DFT results

r²SCAN gives the (112̄0) face of hafnium gallium nitride Hf₂GaN (R3̄m) (slab thickness = 4.8 Å) a surface energy σ of 1.99 J/m².
r²SCAN gives the (010) face of rubidium cadmium zinc sulfide Rb₂CdZn₂S₄ (C2/m) (slab thickness = 7.7 Å) a surface energy σ of 0.53 J/m².
MEAM (force field) gives the (101) face of Zr-Ag compound Zr₅Ag (P4/mmm) (slab thickness = 12.2 Å) a surface energy σ of 2.11 J/m².
WC predicts that the (100) surface of Ca2AlF8 (C2/m) (4.4 Å film) (remark: doubtful: it includes the strain energy of another functional's geometry) has a surface energy σ of 0.59 J/m².
PET-OMAD-S (machine-learned potential) predicts that the (010) face of Ca-Mg-Au-In compound CaMgAuIn (Cmc2₁) (slab thickness = 15.6 Å) has a surface energy σ of 0.68 J/m².
r²SCAN gives the (112̄0) face of Au-Ag-Sn compound Au₆AgSn₈ (R3̄) (slab thickness = 8.1 Å) a surface energy σ of 0.55 J/m².
EAM (force field) gives the (112̄0) face of Cu-Al compound Cu₆Al (R3̄m) (slab thickness = 5.2 Å) a surface energy σ of 1.40 J/m².
HSE06 gives the (101) surface of PdNiSn4 (P4/mmm) (14.6 Å film) (remark: doubtful: it includes the strain energy of another functional's geometry) a surface energy σ of 0.61 J/m².
HSE06 predicts that the (010) face of titanium gallium germanide Ti₂GaGe₃ (Amm2) (slab thickness = 10.9 Å) (remark: doubtful: it includes the strain energy of another functional's geometry) has a surface energy σ of 1.89 J/m².
HSE06 gives the (001) face of ruthenium niobium oxide RuNbO₄ (P4̄2₁m) (slab thickness = 11.5 Å) (remark: doubtful: it includes the strain energy of another functional's geometry) a surface energy σ of 1.76 J/m².
GGA-PBEsol predicts that the (100) surface of Mg2ScSn3 (Cmmm) (4.5 Å film) has a surface energy σ of 0.81 J/m².
r2SCAN+SOC predicts that the (010) face of Nb-W compound NbW₂ (Cmmm) (slab thickness = 13.5 Å) (remark: doubtful: it includes the strain energy of another functional's geometry) has a surface energy σ of 2.98 J/m².
LDA predicts that the (001) face of Ta-Sn compound TaSn (P2₁3) (slab thickness = 13.5 Å) (remark: doubtful: it includes the strain energy of another functional's geometry) has a surface energy σ of 1.63 J/m².
PET-OMat-S (machine-learned potential) gives the (101̄0) face of cobalt nickel germanide CoNiGe (P6̄2m) (slab thickness = 22.8 Å) a surface energy σ of 1.78 J/m².
r2SCAN+SOC gives the (110) surface of YPt2Ge (Pnma) (7.6 Å film) a surface energy σ of 1.30 J/m².
LDA predicts that ordered Ta₀.₅Nb₀.₅W(110) (P4/mmm) (slab thickness = 11.3 Å) (remark: doubtful: it includes the strain energy of another functional's geometry) has a surface energy σ of 3.17 J/m².
WC predicts that the (010) surface of Hg2Zn2S3Se (Cm) (8.0 Å film) (remark: doubtful: it includes the strain energy of another functional's geometry) has a surface energy σ of 0.36 J/m².
revTPSS predicts that Pb₆Se₅Te(010) (C2/m) (slab thickness = 13.1 Å) (remark: doubtful: it includes the strain energy of another functional's geometry) has a surface energy σ of 0.37 J/m².
r2SCAN+SOC predicts that the (100) face of barium palladium germanide BaPdGe₃ (I4mm) (slab thickness = 6.8 Å) has a surface energy σ of 0.75 J/m².
HSE06 predicts that the (101̄0) face of Y-Ga-Al compound YGa₃Al₂ (P3̄m1) (slab thickness = 15.7 Å) (remark: doubtful: it includes the strain energy of another functional's geometry) has a surface energy σ of 1.03 J/m².
r2SCAN+SOC predicts that the (010) face of barium copper bismuth selenide BaCuBiSe₃ (P2₁/m) (slab thickness = 8.3 Å) (remark: doubtful: it includes the strain energy of another functional's geometry) has a surface energy σ of 0.41 J/m².
vdW-DF predicts that the (101̄0) face of La-Ir compound La₂Ir (P3̄m1) (slab thickness = 14.6 Å) has a surface energy σ of 1.04 J/m².
rMS-RPBEl gives the (110) face of Mg-Zr-Pt-Pd compound MgZrPtPd (F4̄3m) (slab thickness = 11.4 Å) (remark: doubtful: it includes the strain energy of another functional's geometry) a surface energy σ of 1.37 J/m².
GGA-PBEsol gives the (001) face of calcium gold germanide Ca₃Au₄Ge₂ (C2/m) (slab thickness = 15.9 Å) a surface energy σ of 0.70 J/m².
HSE06 predicts that the (100) face of calcium palladium antimonide Ca₂Pd₆Sb (C2/m) (slab thickness = 19.0 Å) (remark: doubtful: it includes the strain energy of another functional's geometry) has a surface energy σ of 1.05 J/m².
r2SCAN+rVV10 gives ordered InP₀.₂₅As₀.₂₅Sb₀.₅(112̄0) (P3m1) (slab thickness = 8.8 Å) (remark: doubtful: it includes the strain energy of another functional's geometry) a surface energy σ of 0.50 J/m².
GGA-PBEsol gives scandium antimonide(112̄0) (P6₃/mmc) (slab thickness = 10.2 Å) a surface energy σ of 1.18 J/m².
r²SCAN predicts that the (001) face of potassium thallium bromide K₂TlBr₃ (Immm) (slab thickness = 7.0 Å) has a surface energy σ of 0.26 J/m².
HSE06 predicts that ordered HfTa₀.₅Nb₀.₅O₄(100) (Cmm2) (slab thickness = 10.2 Å) (remark: doubtful: it includes the strain energy of another functional's geometry) has a surface energy σ of 0.58 J/m².
PET-OMat-S (machine-learned potential) gives the (0001) face of Eu-Hg compound EuHg₃ (P6₃/mmc) (slab thickness = 7.6 Å) (remark: not the ground state) a surface energy σ of 0.40 J/m².
PET-OMat-S (machine-learned potential) gives the (100) face of calcium gold silicide CaAu₂Si₂ (I4/mmm) (slab thickness = 12.9 Å) a surface energy σ of 0.81 J/m².
MACE-MPA-0 (machine-learned potential) predicts that the (101̄0) face of calcium zinc oxide CaZnO₂ (P3₁21) (slab thickness = 15.7 Å) has a surface energy σ of 0.93 J/m².